Calculated properties

| Formula | Case | Theory | Remark | Result |
|---|---|---|---|---|
| aqueous reaction in which the HO2⁻ anion oxidizes the silicon–germanium bond of the SiGe model cluster SiF3-Ge(SiH3)3 | 3 more waters included explicitly, 1 mol dm⁻³ etchant, oxidation proceeds stepwise | ωB97M-V/C-PCM//B3LYP-D4 | this method missed its lab check; no saddle was found, so a constrained structure stands in for it | free energy of the Si–O bond-forming transition state TS1 relative to the isolated reactants at 25 °C 20.5 kJ mol⁻¹ |
| cleavage of the Ta–O bond by NH3 in water for the TaO(OH)2-OTaO(OH)2 cluster model of Ta2O5 | 3 extra explicit H2O, [etchant] = 1 M, incoming ligand coordinates to the metal first | ωB97M-V/SMD//B3LYP-D4 | this method missed its lab check; includes the metal's uptake of water; the metal may hold too few waters; forms with a further bridge, which can be much lower, were left out | free energy of TS1 (Ta–N formation with H transfer) relative to the isolated reactants at 25 °C -39.4 kJ mol⁻¹; free energy of the second transition state (Ta–O bond breaking) relative to the isolated reactants at 25 °C -35.9 kJ mol⁻¹ |
| Ge–Ge bond scission by NH2O⁻ in water for the germanium model cluster GeH(OH)2–GeH3 | associative attack at 1 molar etchant, with 3 more water molecules included explicitly | PBE0-D3(BJ)/SMD//B3LYP-D4 | this method missed its lab check; no saddle was found, so a constrained structure stands in for it | free energy of the Ge–O bond-forming transition state TS1 relative to the isolated reactants at 25 °C 18.7 kJ mol⁻¹ |
| H2PO4⁻-mediated Si–N bond breaking in the Si(NH2)F2-N(SiH3)2 cluster model of silicon nitride in water | associative attack at 1 molar etchant, with 3 more water molecules included explicitly | LC-ωPBE-D3(BJ)/SMD//B3LYP-D4 | this method missed its lab check; no saddle was found, so a constrained structure stands in for it | free energy of the Si–O bond-forming transition state TS1 relative to the isolated reactants at 25 °C 31.7 kJ mol⁻¹ |